Calculated properties

non-crystalline SiCN hydrogenated to 21 at.% H (cell formula Si<sub>46</sub>N<sub>32</sub>C<sub>26</sub>H<sub>28</sub>), one HF molecule, most favorable site in one cell, center to nearest glass atom 2.07 Å before insertion, shortest contact after insertion 1.44 Å for H–N; PBE0-D3(BJ) on r2SCAN+rVV10 geometries (remark: not checked against measurements; the glass is a bond-switching model; for the intact gas, which may also react with the glass); solution energy (from the free gas, negative if bound): -0.84 eV
Ti2N (P42/mnm), Sn on N's site; r2SCAN (remark: not checked against measurements); solution energy (against bulk Sn and N2): 9.63 eV
ScAl<sub>3</sub> (Pm-3m, #221), substitutional Li impurity at the Sc site; r2SCAN (remark: not checked against measurements); solution energy (against bulk Li and bulk Sc): 1.71 eV
an extra Zn atom in organosilicate glass (SiCOH) with one methyl group to three Si, charge 0, mean over cells' lowest sites; PBEsol on r2SCAN geometries (remark: not checked against measurements; the glass is a bond-switching model); solution energy (against bulk Zn): 1.52 eV; solution energy (against a free Zn atom): -0.06 eV
AlNi (Pm-3m, #221), substitutional Li impurity at the Ni site, chemical potentials bounded by the elemental phases or spontaneous vacancy formation, competing compounds not considered; r2SCAN (remark: not checked against measurements); solution energy (Ni-rich, Li from bulk Li): 0.94 eV; solution energy (Al-rich, Li from bulk Li): -0.11 eV
non-crystalline SiCN hydrogenated to 39 at.% H (cell formula Si<sub>36</sub>N<sub>22</sub>C<sub>28</sub>H<sub>54</sub>), one N2 molecule, most favorable site in one cell, center to nearest glass atom 2.17 Å before insertion, shortest contact after insertion 2.57 Å for N–H; rev-vdW-DF2 on r2SCAN+rVV10 geometries (remark: not checked against measurements; the glass is a bond-switching model); solution energy (from the free gas, negative if bound): -0.12 eV
AlTiN<sub>2</sub> (I4<sub>1</sub>/amd, #141), oxygen trapped by the aluminum vacancy, O next to 2 Al and 3 Ti and 1 N, host N displaced off the lattice sites, including the vacancy's formation, O taken from H2O with release of H2, removed Al referred to the pure element; RPBE on rescaled r2SCAN geometries (remark: not checked against measurements; a site further from the vacancy may bind it more); solution energy (without zero-point energy): 4.16 eV; solution energy (with zero-point energy from r2SCAN): 3.96 eV
SiO<sub>2</sub> (amorphous), one HCl molecule, most favorable site in one cell, center to nearest glass atom 3.31 Å before insertion, shortest contact after insertion 2.06 Å for H–O; rev-vdW-DF2 on r2SCAN+rVV10 geometries (remark: not checked against measurements; a learned potential made the glass); solution energy (from the free gas, negative if bound): -0.46 eV
NiSi (Pnma, #62), boron trapped by the silicon vacancy, B adjacent to 6 Ni and 2 Si, including the cost of creating the vacancy, alpha-rhombohedral boron as B source, elemental reservoir for the removed Si; RPBE on rescaled r2SCAN geometries (remark: not checked against measurements); solution energy (without zero-point energy): 1.39 eV
TiO<sub>2</sub> (amorphous), one H2 molecule, most favorable site in one cell, center to nearest glass atom 2.33 Å before insertion, shortest contact after insertion 2.35 Å for H–O; PBE0-D3(BJ) on r2SCAN+rVV10 geometries (remark: not checked against measurements; a learned potential made the glass); solution energy (from the free gas, negative if bound): 0.14 eV
Si<sub>2</sub>N<sub>2</sub>O (amorphous), one Kr atom, most favorable site in one cell, center to nearest glass atom 2.63 Å before insertion, shortest contact after insertion 2.82 Å for Kr–O; r2SCAN on r2SCAN+rVV10 geometries (remark: not checked against measurements; a learned potential made the glass); solution energy (from the free gas, negative if bound): 0.75 eV
Al<sub>3</sub>Ti (I4/mmm, #139), substitutional Si impurity at the Al site, most stable of the symmetry-inequivalent sites, chemical-potential limits from the pure elements or the onset of spontaneous vacancies, other compounds neglected; RPBE on r2SCAN geometries (remark: not checked against measurements); solution energy (Ti-rich, Si from bulk Si): -0.69 eV; solution energy (Al-rich, Si from bulk Si): -0.17 eV
additional Ba atom in organosilicate glass (SiCOH) with a 25% fraction of CH<sub>2</sub> bridging groups, in charge state +2, E<sub>F</sub> = (E<sub>VBM</sub> + E<sub>CBM</sub>)/2, averaged over the most favourable site per cell; DD-PBE0 on r2SCAN geometries (remark: not checked against measurements; the glass is a bond-switching model); solution energy (against a free Ba atom): -3.76 eV
TaC (Fm-3m, #225), substitutional Ge impurity at the Ta site, chemical potentials bounded by the elemental phases or spontaneous vacancy formation, competing compounds not considered; PBEsol on r2SCAN geometries (remark: not checked against measurements); solution energy (Ta-rich, Ge from bulk Ge): 3.61 eV; solution energy (C-rich, Ge from bulk Ge): 3.18 eV
IrO2 (P42/mnm), interstitial F, most stable site, F next to 2 Ir and 6 O, F taken from HF with release of H2; PBEsol on rescaled r2SCAN geometries (remark: not checked against measurements); solution energy (without zero-point energy): 4.64 eV; solution energy (with zero-point energy from r2SCAN): 4.60 eV
interstitial Zn in amorphous TaN, initially placed in the largest voids and relaxed, averaged over sites; r2SCAN (remark: not checked against measurements; a learned potential made the glass; the glass settled further at some sites); solution energy (against bulk Zn): 1.31 eV